DFT results

LiBa7Ca8O16 (P1) was studied in r²SCAN0, where its magnetic moment equals 0.03 μB/atom.

CdZnO2 (Pna21) was studied in a fit to the RPA's screening (on r²SCAN's bands), where its inverse range of the screening equals 1.31 Å⁻¹.

Ru3B2(10-11) surface (P6_3/mmc) was studied in DFT-r2SCAN, where its work function equals 4.97 eV.

Within DFT-r2SCAN, LiSb(PO4)2 (C2/m) is found to have a shear modulus of 29 GPa and a Young's modulus of 69 GPa.